Calculated properties

Calculations on an N atom (bonded to 3 Si at 1.67 to 1.78 Å; 2.8 Å from the defect's centre; 6.5 Å into the amorphous Si3N4 from the interface) at an N vacancy (charge +1; 4.6 Å into the amorphous Si3N4 from the interface) in a stack of SiO$_{2}$/Si$_{3}$N$_{4}$ with hybrid DFT (HSE06) (remark: one small model of the interface) yield an IAO partial charge on N in the ground state of -1.19 e.

With hybrid DFT (HSE06), we obtain for an N atom (bonded to 3 Si at 1.70 to 2.04 Å; 2.0 Å from the defect's centre; 1.8 Å into the amorphous Si3N4 from the interface at the N face (000-1) of Al0.25Ga0.75N) at a Si dangling bond (backed by three N) (charge -1; 1.0 Å into the amorphous Si3N4 from the interface at the N face (000-1) of Al0.25Ga0.75N) in a stack of polar-oriented Al$_{0.25}$Ga$_{0.75}$N with Si$_{3}$N$_{4}$ overlayers (remark: one small model of the interface) an IAO partial charge on N in the ground state of -1.07 e.

Calculations on an N atom (bonded to 3 Si at 1.69 to 1.78 Å; 0.6 Å into the Si from the interface) in a stack of Si(001)–Si$_{4}$O$_{5}$N$_{2}$ interface with hybrid DFT (HSE06) (remark: one small model of the interface) yield an IAO partial charge on N in the ground state of -1.11 e.

Calculations on an N atom (bonded to 3 Si at 1.74 to 1.82 Å; 4.8 Å into the amorphous Si3N4 from the interface) in a stack of Si3N4 on GaN(1-100) with hybrid DFT (HSE06) (remark: one small model of the interface) yield an IAO partial charge on N in the ground state of -1.09 e.

Calculations on an N atom (bonded to 3 Si at 1.69 to 1.85 Å; 1.7 Å from the defect's centre; 0.8 Å into the 4H-SiC from the interface) at a Si dangling bond (backed by two C and one N) (charge +1; 0.9 Å into the 4H-SiC from the interface) in a stack of 4H-SiC(11-20) surface covered with nitrided SiO$_{2}$ with hybrid DFT (HSE06) (remark: one small model of the interface) yield an IAO partial charge on N in the ground state of -1.04 e.

Calculations on an N atom (bonded to 2 Si at 1.63 to 1.65 Å with an angle of 127°; 0.0 Å from the defect's centre; 0.3 Å into the amorphous Si3N4 from the interface) at an N dangling bond (backed by two Si) (charge -1; 0.3 Å into the amorphous Si3N4 from the interface) in a stack of Si3N4 on Si(001) with hybrid DFT (HSE06) (remark: one small model of the interface) yield an IAO partial charge on N in the ground state of -1.16 e.

With HSE06 on HSE06+D3(BJ) geometries, we obtain for an N atom (bonded to 3 B at 1.44 Å; 5.1 Å into the h-BN from the interface) in a stack of h-BN on monolayer WSe2 (remark: one small model of the interface) an IAO partial charge on N in the ground state of -0.46 e.

With hybrid DFT (HSE06), we obtain for an N atom (bonded to 1 Al at 1.90 Å and 3 Ga at 1.96 Å; 1.0 Å into the Al0.5Ga0.5N from the interface at the Ga face (0001) of GaN) in a stack of pseudomorphic Al$_{0.5}$Ga$_{0.5}$N/GaN(0001) (remark: one small model of the interface; the alloy is an ordered stand-in) an IAO partial charge on N in the ground state of -0.91 e.

Calculations on an N atom (bonded to 3 Si at 1.67 to 1.74 Å; 5.7 Å into the amorphous Si3N4 from the interface) in a stack of all-amorphous Al$_{2}$O$_{3}$-on-Si$_{3}$N$_{4}$ stack with hybrid DFT (HSE06) (remark: one small model of the interface) yield an IAO partial charge on N in the ground state of -1.13 e.

With hybrid DFT (HSE06), we obtain for an N atom (bonded to 3 Si at 1.72 to 1.77 Å; 3.2 Å into the amorphous Si2N2O from the interface) in a stack of Si2N2O on Si(001) (remark: one small model of the interface) an IAO partial charge on N in the ground state of -1.10 e.

Calculations on an added N atom (bonded to 1 O at 1.33 Å, 1 Ga at 1.93 Å and 1 In at 2.19 Å; 2.6 Å into the amorphous InGaZnO4 from the interface) at an O vacancy with added N (charge +2; spin moment 1 μB; 2.6 Å into the amorphous InGaZnO4 from the interface) in a stack of all-amorphous Al$_{2}$O$_{3}$-on-InGaZnO$_{4}$ stack with hybrid DFT (HSE06) (remark: one small model of the interface; includes a wider rearrangement of the stack; atoms move off their sites) yield an IAO partial charge on N in the ground state of -0.26 e.

Calculations on an N atom (bonded to 1 H at 1.02 Å, 2 Al at 1.90 Å and 1 Ga at 1.95 Å; 0.9 Å into the Al0.25Ga0.75N from the interface at the N face (000-1) of Al0.25Ga0.75N) in a stack of polar-oriented Al$_{0.25}$Ga$_{0.75}$N with SiO$_{2}$ overlayers with hybrid DFT (HSE06) (remark: one small model of the interface) yield an IAO partial charge on N in the ground state of -0.94 e.

With hybrid DFT (HSE06), we obtain for an added N atom (bonded to 1 H at 1.01 Å and 2 Si at 1.70 Å; 1.3 Å into the Si from the interface) at a regular Si-Si bond with added NH (charge 0; 1.4 Å into the Si from the interface) in a stack of SiO$_{2}$/Si(001) (model 2) (remark: one small model of the interface) an IAO partial charge on N in the ground state of -1.06 e.

With hybrid DFT (HSE06), we obtain for an N atom (bonded to 4 Ga at 1.92 to 1.98 Å; 0.7 Å into the GaN from the interface at the N face (000-1) of GaN) in a stack of SiO2 on the polar faces of GaN (remark: one small model of the interface) an IAO partial charge on N in the ground state of -0.89 e.

With hybrid DFT (HSE06), we obtain for an added N atom (bonded to 1 O at 1.32 Å, 1 Zn at 1.92 Å and 1 In at 2.13 Å; 1.1 Å into the amorphous In3GaZn2O8 from the interface) at N on O's site with added H (charge +3; spin moment 1 μB; 1.8 Å into the amorphous In3GaZn2O8 from the interface) in a stack of all-amorphous HfO$_{2}$-on-In$_{3}$GaZn$_{2}$O$_{8}$ stack (remark: one small model of the interface; includes a wider rearrangement of the stack; atoms move off their sites; a lower structure may be missing) an IAO partial charge on N in the ground state of -0.47 e.

Calculations on an added N atom (bonded to 1 H at 1.03 Å, 1 O at 1.30 Å and 1 Ga at 1.97 Å; 1.4 Å into the amorphous In3GaZn2O8 from the interface) at an O vacancy with added NH (charge +3; spin moment 1 μB; 1.0 Å into the amorphous In3GaZn2O8 from the interface) in a stack of all-amorphous Al$_{2}$O$_{3}$-on-In$_{3}$GaZn$_{2}$O$_{8}$ stack with hybrid DFT (HSE06) (remark: one small model of the interface; includes a wider rearrangement of the stack; atoms move off their sites) yield an IAO partial charge on N in the ground state of -0.20 e.